Calculated properties

the reaction Ir(CH2CHCH2)(CO)3* → Ir(CO)3* + CH2CHCH2* on Si-terminated IrSi(011) (axes b < a < c) / harmonic transition-state theory on optB88-vdW//rev-vdW-DF2 (remark: the same calculation in rev-vdW-DF2 missed its lab check on barriers) / log10 of the forward rate constant in s⁻¹ (200 °C) 11.4 / log10 of the forward rate constant in s⁻¹ (300 °C) 11.8 / log10 of the forward rate constant in s⁻¹ (400 °C) 12.1 / log10 of the backward rate constant in s⁻¹ (300 °C, per site at unit coverages) 3.9 / log10 of the reaction probability per collision from the gas (300 °C) 0.0
reaction Mo(CH3NCH2)(N(CH3)2)3* → Mo(N(CH3)2)3* + CH3NCH2* on Mo(111) / harmonic transition-state theory on r²SCAN+rVV10//rev-vdW-DF2 (remark: the same calculation in rev-vdW-DF2 missed its lab check on barriers) / log10 of the forward rate constant in s⁻¹ (200 °C) 12.1 / log10 of the forward rate constant in s⁻¹ (300 °C) 12.3 / log10 of the forward rate constant in s⁻¹ (400 °C) 12.4 / log10 of the backward rate constant in s⁻¹ (300 °C, per site at unit coverages) -9.7